Simulation summary

At the vdW-DF-cx level, a (11-20)-oriented Pt2Al3 surface (No. 164) (8.4 Å film) shows an E_vac − EF of 4.71 eV. At the DFT (r2SCAN) level, a film with its surfaces parallel to the (10-11) planes of La3Y2 (about 9 Å thick ({733} on the underlying cubic axes)) shows an E_vac − EF of 3.08 eV. According to PBEsol+DMFT, TaW3Mo (No. 42) has a theoretical VBM–CBM gap of 0.00 eV. At the DFT (r2SCAN) level, a (100)-oriented Ti5In surface (No. 65) (8.2 Å film) shows a γ_surf of 1.83 J m⁻². According to r2SCAN+rVV10, a neutral O vacancy (site 3 of 3) in LiBa5Nb4O15 (R-3m) (25-atom cell, from the pure elements) has an E_form of 6.69 eV. At the DSH level, nitrogen at the sulfur position (site 4 of 4) in RbSbS2 (No. 2) (1 in 16) (remark: doubtful) shows a theoretical largest gap near EF of 2.157 eV. At the HISS level, a (100)-oriented CdHg2Zn2Se5 surface (No. 44) (8.3 Å film) shows an electron affinity (EA) of 4.18 eV. According to DFT (r2SCAN), a (110)-oriented MgNbCo2 surface (No. 225) (4.2 Å film) has a magnetization M of 0.28 μB/atom.